We ran RPBE-D3//r²SCAN+rVV10 on acetic acid adsorbed on α-cristobalite SiO2(101) with 4.9 F per nm² (coverage 0.61 per nm², intact) (remark: not checked against measurements) and found that its E_ads (negative for stable adsorption) is -0.40 eV.